First-principles data

compound  case  theory  equilibrium length of the product's new Si-I bond [Å]  equilibrium length of the product's new Si-H bond [Å]
H-terminated Si(110) (one H per surface Si atom)  etch step (*Si)(*SiH)2SiI + HI(g) → (*SiH)2SiI2 + *SiH (HI breaking the Si-Si back bond), 1.25 nm² cell  r²SCAN+rVV10  2.47  1.50